Simulation summary

| crystal | space group | system | functional | remark | result | experiment |
|---|---|---|---|---|---|---|
| Ca5Pt4 | C2/m, No. 12 | biaxially strained by +2.25% in the (001) plane | LDA | doubtful: the k-mesh, or the interpolation on it, may be too coarse | mean density of states in a window of roughly ±0.2 eV centred on E_F 0.289 states/eV per atom | - |
| SrYMg4Pt2 | Amm2, No. 38 | -2% [100] uniaxial strain | r²SCAN | - | mean density of states in a window of roughly ±0.2 eV centred on E_F 0.577 states/eV per atom; strain energy per atom 1.825 meV atom⁻¹; applied uniaxial stress (σ > 0 for tension) -1.270 GPa | - |
| Ti4CdSiC2 | P-6m2, No. 187 | - | GGA-PBEsol | - | mean density of states in a window of roughly ±0.2 eV centred on E_F 0.451 states/eV per atom; Hill-averaged shear modulus G_H 93.46 GPa; VRH-averaged elastic modulus E 231.7 GPa; second-order elastic constant C11 296.1 GPa; second-order elastic constant C12 82.73 GPa; second-order elastic constant C13 76.00 GPa | - |
| HfSe3 | P2_1/m, No. 11 | -1.5% [010] uniaxial strain | rev-vdW-DF2 | - | mean density of states in a window of roughly ±0.2 eV centred on E_F 0.158 states/eV per atom; strain energy per atom 2.261 meV atom⁻¹; applied uniaxial stress (σ > 0 for tension) -1.756 GPa | - |
| Sc3HfZn4 | P4/mmm, No. 123 | - | BLYP | - | mean density of states in a window of roughly ±0.2 eV centred on E_F 0.994 states/eV per atom | - |
| Hf2Pb | I4/mcm | - | r²SCAN | doubtful | mean density of states in a window of roughly ±0.2 eV centred on E_F 0.328 states/eV per atom | - |
| Sc4Bi3Te | Cmmm, No. 65 | - | r²SCAN | - | mean density of states in a window of roughly ±0.2 eV centred on E_F 0.348 states/eV per atom | - |
| AlB2-type TaB2 | - | biaxially strained by +3% in the (10-10) plane | GGA-PBEsol | - | mean density of states in a window of roughly ±0.2 eV centred on E_F 0.355 states/eV per atom; mean Fermi velocity ⟨v_F⟩ 8.343 10⁵ m/s; strain energy per atom 30.85 meV atom⁻¹; mean biaxial stress (tension positive) 17.31 GPa | - |
| Sc4MoIr3 | I4/mmm, No. 139 | - | MS1 | - | mean density of states in a window of roughly ±0.2 eV centred on E_F 0.701 states/eV per atom | - |
| CuNiSn | P-62m | on the lattice of PdNiSn | AM05 | - | mean density of states in a window of roughly ±0.2 eV centred on E_F 0.569 states/eV per atom | - |
| ErZrCo2 | P4/mmm, No. 123 | - | HSE | - | mean density of states in a window of roughly ±0.2 eV centred on E_F 0.353 states/eV per atom; degree of spin polarisation around E_F 36.43 %; maximum spin magnetic moment on a single atom 2.756 Bohr magnetons | - |
| SrAsF | Cmcm, No. 63 | cell parameters taken from BaAsF | PBEsol+D3(BJ) | doubtful: the k-mesh, or the interpolation on it, may be too coarse | mean density of states in a window of roughly ±0.2 eV centred on E_F 0.161 states/eV per atom | - |
| PtPdNi2SiGe3 | Pm | -0.8% uniaxial strain along [001] | GGA-PBEsol | - | mean density of states in a window of roughly ±0.2 eV centred on E_F 0.314 states/eV per atom; strain energy per atom 0.363 meV atom⁻¹; applied uniaxial stress (σ > 0 for tension) -1.081 GPa | - |
| W2CoPt4Cu | P4/mmm | - | TM | - | mean density of states in a window of roughly ±0.2 eV centred on E_F 1.053 states/eV per atom; degree of spin polarisation around E_F 4.14 %; maximum spin magnetic moment on a single atom 1.657 Bohr magnetons | - |
| Hf3Nb3Pt2 | Pmm2, No. 25 | -1.5% [010] uniaxial strain | GGA-PBEsol | - | mean density of states in a window of roughly ±0.2 eV centred on E_F 0.639 states/eV per atom; strain energy per atom 3.911 meV atom⁻¹; applied uniaxial stress (σ > 0 for tension) -4.842 GPa | - |
| Y3PSb2 | P-3m1, No. 164 | biaxially strained by +0.75% in the (0001) plane | LDA | - | mean density of states in a window of roughly ±0.2 eV centred on E_F 0.170 states/eV per atom | - |
| WAs2 | C2/m, No. 12 | - | vdW-DF-C09 | - | mean density of states in a window of roughly ±0.2 eV centred on E_F 0.436 states/eV per atom | - |
| CrS | P63/mmc | +2.4% biaxial strain in the (0001) plane, other dimensions held | PBEsol+SOC | - | mean density of states in a window of roughly ±0.2 eV centred on E_F 0.741 states/eV per atom; maximum spin magnetic moment on a single atom 2.493 Bohr magnetons; maximum on-site orbital magnetic moment (absolute value) 0.018 Bohr magnetons | unstrained CrS (C2/c): ordered moment 3.4 μB (for Cr, 77 K) |
| Co8Al | I4/mmm, No. 139 | - | GGA-PBEsol | - | mean density of states in a window of roughly ±0.2 eV centred on E_F 0.997 states/eV per atom; degree of spin polarisation around E_F -59.23 %; maximum spin magnetic moment on a single atom 1.442 Bohr magnetons | - |
| Ag6ZnGa | P4/mmm | - | GGA-PBEsol | - | mean density of states in a window of roughly ±0.2 eV centred on E_F 0.314 states/eV per atom; Hill-averaged shear modulus G_H 26.48 GPa; VRH-averaged elastic modulus E 73.74 GPa; second-order elastic constant C11 131.4 GPa; second-order elastic constant C12 101.7 GPa; second-order elastic constant C13 109.1 GPa | - |
| MoP2 | C2/m | +1.2% uniaxial strain along [001] | HSE | - | mean density of states in a window of roughly ±0.2 eV centred on E_F 0.122 states/eV per atom; strain energy per atom 1.865 meV atom⁻¹; applied uniaxial stress (σ > 0 for tension) 3.870 GPa | - |
| Mn4PAs3 | Pm, No. 6 | +3.6% [001] uniaxial strain | GGA-PBEsol | - | mean density of states in a window of roughly ±0.2 eV centred on E_F 0.551 states/eV per atom; degree of spin polarisation around E_F -53.39 %; maximum spin magnetic moment on a single atom 1.643 Bohr magnetons; strain energy per atom 10.96 meV atom⁻¹; applied uniaxial stress (σ > 0 for tension) 7.400 GPa | - |
| Hg3SnS4 | Pm-3m, No. 221 | - | LDA | - | mean density of states in a window of roughly ±0.2 eV centred on E_F 0.170 states/eV per atom; Hill-averaged shear modulus G_H 33.39 GPa; VRH-averaged elastic modulus E 89.87 GPa; second-order elastic constant C11 175.3 GPa; second-order elastic constant C12 57.93 GPa; second-order elastic constant C44 22.46 GPa | - |
| TiSi2C3 | P3m1, No. 156 | - | LDA | - | mean density of states in a window of roughly ±0.2 eV centred on E_F 0.501 states/eV per atom | - |